First-principles data

We ran r2SCAN+rVV10 on the (0001) Co$_3$Ga$_4$ surface (space group R$\bar{3}$m) (6.4 Å thick film) and found that its work function is 4.71 eV. We ran HISS on a slab cut parallel to the (110) plane of NbRhAl$_2$ (roughly 8 angstroms thick, using the ordered phase's crystallographic axes) and found that its work function is 4.38 eV.